Simulation summary

According to HSE06-D3(BJ)//r2SCAN+rVV10, the reaction PH3(g) → PH2* + H* (dissociative adsorption) at the two atoms of one dimer (bare Si and bare Si) on hydrogen-passivated (2×1) reconstruction of the silicon (001) surface, outside the reaction site (2.36 nm² slab cell) (remark: not checked against measurements) has a precursor-state adsorption energy before reaction (negative = bound) of -1.23 eV and an E(product) − E(separated reactants) of -2.55 eV.

According to HSE06-D3(BJ)//r2SCAN+rVV10, the reaction O-H* + SiHCl3 → O-SiHCl2* + HCl (first ligand exchange) on amorphous SiO2 with 4.1×10¹⁴ OH/cm² (1.45 nm² slab cell) (remark: not checked against measurements; one patch of a glass that a learned potential made) has a precursor-state adsorption energy before reaction (negative = bound) of -0.78 eV, a reaction energy with both reactants and products at infinite separation of -0.29 eV, an E(separated products, best site found) − E(separated reactants) of -0.62 eV, an E_rxn with the gaseous product still adsorbed, relative to the separated reactants of -0.66 eV and a desorption energy of the gaseous product of 0.36 eV.